Q: What does PBEsol give for Ga at the Al position in YRu₃AlSn (P-6m2) (1/6 substitution)?
A: The substitutional energy is 0.15 eV.

Q: What does PET-MAD-S 1.6 (machine-learned potential) give for Sn2Ge3Te5 (Cm)?
A: The average volume per atom is 30.0 Å³/atom.

Task: estimate the PBEsol result for the (101) surface of TiTaSi (P4/nmm) (9.6-Å-thick slab).
Answer: surface energy per unit area 2.96 J/m2

Task: estimate the GAM result for Ag at the Au position (next to 12 Pd) in Pd₈Au₃ (C2/m) (1/9 substitution).
Answer: near-Fermi-level density of states (DOS, window half-width ≈ 0.4 eV) 1.452 states/eV per atom